Computed values

Task: estimate the r2SCAN on HSE06 geometries result for Al on Hf's site next to In on Hf's site in monoclinic HfO2 (P21/c) (charge -1, spin 1/2, about C1 symmetry, nucleus: Hf with 7 O at 2.03 to 2.28 Å, 3.68 Å from the atom with the most spin) (remark: this charge is never the stable one; the isotropic part lacks core polarization).
Answer: isotropic ¹⁷⁷Hf hyperfine coupling a -5.50 MHz and axial ¹⁷⁷Hf hyperfine coupling b (A∥ = a + 2b) 0.93 MHz